Calculated properties

Calculations on the AuC2SbTi4(11-20) surface [#187] (7.8 Å thick layer) with r2SCAN+SOC yield a density of states within about 0.2 eV of the Fermi level of 0.570 states/eV per atom.
With r²SCAN, we obtain for a neutral K vacancy in RbKCaH4 [I4mm] (35-atom cell) a net spin moment of the cell of 1 μB and a largest spin moment on one atom of 0.079 μB.
With GGA-PBEsol, we obtain for the (10-10) surface of Hf6ZrTi2 [P6/mmm] (8.4 Å film) a density of states within about 0.2 eV of the Fermi level of 1.222 states/eV per atom.
With optB88-vdW, we obtain for a neutral tellurium-on-sulfur antisite defect (site 5 of 5) in ordered NbWS2.5Te1.5 [#156] (36-atom host supercell, chemical potentials taken from the elemental phases) (remark: doubtful: it includes the strain energy of another functional's geometry) a defect formation energy of 1.47 eV.
With GGA-PBEsol, we obtain for a zinc-for-germanium substitution in GeMn2Pt [#123] (1/8 substitution) a density of states within about 0.4 eV of the Fermi level of 0.710 states/eV per atom, a spin polarisation near the Fermi level of -13.18 % and a largest spin moment on one atom of 2.560 μB.
Calculations on a mercury-for-zinc substitution (site 1 of 2) in ScZn4Zr5 [#123] (1/16 substitution) with r²SCAN yield a substitution energy of 0.32 eV.
Calculations on a selenium-for-arsenic substitution (next to 4 In) in ordered In0.6Ga0.4As0.4Sb0.6 [#5] (1/6 substitution) with SCAN+rVV10 (remark: doubtful: it includes the strain energy of another functional's geometry) yield a substitution energy of -0.04 eV.
Calculations on PdPt8 [#139] with EAM (force field) yield a bulk modulus of 284 GPa.